Simulation summary

Cu (Fm-3m), cleavage through a sheet of La on Cu sites in the (111) plane, 4.52 La per nm² or 1 per 4 primitive cells of the plane, neutral cell, cut between atomic planes 2.06 Å apart by PBEsol on rescaled r2SCAN geometries (remark: the same calculation in r2SCAN missed its lab check; the guests by themselves already part the crystal) → relaxed ΔW_sep per La atom (bulk-to-surface E_seg, negative if embrittling) -2.42 eV, change in relaxed work of separation ΔW_sep/W_sep,0 relative to the pure crystal -53.7 %